Calculated properties

Within LAK on r²SCAN geometries, an O atom (bonded to 1 In, 1 Ga and 1 Zn; 3.05 Å from the defect) at interstitial H (charge -1; as H on metal; nearest metals Zn at 1.6 Å, Zn at 1.7 Å, Ga at 2.5 Å, Ga at 2.8 Å and In at 3.5 Å) in amorphous InGaZnO$_4$ (a-InGaZnO$_4$) (remark: such values missed their lab check; a learned potential made the glass; usually not the lowest form at this charge; includes a lasting rearrangement of the glass) is found to have a quadrupole coupling C_Q of ¹⁷O of 3.54 MHz.